Computed values

[DFT-PBEsol] GaB₃As₃Sb in Pmm2, Zn atom occupying a B lattice site (site 2 of 3), 1 out of 12: substitution energy = -0.43 eV
[DFT-r2SCAN] ThGa₂ in P6/mmm, Ta atom occupying a Th lattice site, 1 out of 8: substitution energy = 3.79 eV
[DFT-PBEsol] YAlO₃ (yttrium orthoaluminate) in Imma, Ca atom occupying an Y lattice site, 1 out of 8: substitution energy = 3.64 eV
[vdW-DF-cx] Sn₃SiGe₄ in Cm, Al atom occupying a Sn lattice site (site 1 of 3), 1 out of 12 (remark: doubtful: it includes the strain energy of another functional's geometry): substitution energy = 0.03 eV
[DFT-PBEsol] Na14Mn2O9 in P-3, As substituting for O (site 3 of 3), 1 in 9: substitution energy = 3.93 eV
[SevenNet-l3i5 (machine-learned potential)] alpha-tin monoxide in P4/nmm, Cu atom occupying a Sn lattice site, 1 out of 16 (remark: doubtful: it includes the strain energy of another functional's geometry): substitution energy = 1.99 eV
[vdW-DF-C09] orthorhombic magnesium silicon nitride in Pna2₁, Au atom occupying a Mg lattice site, 1 out of 8 (remark: doubtful: it includes the strain energy of another functional's geometry): substitution energy = 5.25 eV
[PBE+rVV10L] Ge₂Si₃ in C2/m, Mg atom occupying a Si lattice site (site 2 of 3), 1 out of 18 (remark: doubtful: it includes the strain energy of another functional's geometry): substitution energy = 1.92 eV